[HSE06 hybrid DFT] ZrSiO4 in I4_1/amd, aluminum substituting for silicon, minimum-energy configuration at every charge state (remark: not checked against measurements): hydrostatic strain-induced shift in formation energy for charge state q = -1 at ΔV/V = -1.5%, with EF at the valence band maximum = 107 meV, hydrostatic strain-induced shift in formation energy for charge state q = -1 at ΔV/V = +1.5%, with EF at the valence band maximum = -108 meV, E_form(ε_biax = -2%) − E_form(ε_biax = 0), (001) plane, q = -1, EF = EV = 73 meV, E_form(ε_biax = +2%) − E_form(ε_biax = 0), (001) plane, q = -1, EF = EV = -61 meV, change in defect formation energy at -1% strain under uniaxial stress along [100], charge state -1, Fermi level at the VBM = 15 meV, change in defect formation energy at +1% strain under uniaxial stress along [100], charge state -1, Fermi level at the VBM = -16 meV
[rev-vdW-DF2//r2SCAN+rVV10] Ge(100)-(2×1) with one OH and one H on each dimer, all OH on the same side of the dimer row, etch step (*Ge)2(*GeH)Ge(OH) + HF(g) + H2O(g) → (*Ge)2(*GeH)GeF + H2O(g) + H2O(g) (HF replacing OH, with H2O as the proton's relay), at a site where one Ge atom starts bonded to O at 1.80, Ge at 2.44, Ge at 2.45, Ge at 2.51 Å, 1.28 nm² cell (remark: not checked against measurements): E_ads of both molecules together before reaction (negative if bound) = -1.35 eV, reaction energy ΔE = E(separated products) − E(separated reactants) = -0.28 eV, reaction energy from the separated reactants to the adsorbed products, before desorption = -1.10 eV, ΔE_des for both gaseous products = 0.83 eV